DFT results

Task: estimate the r²SCAN result for SrBa2SeO6 in Fm-3m.
Answer: calculated E_g^dir 3.322 eV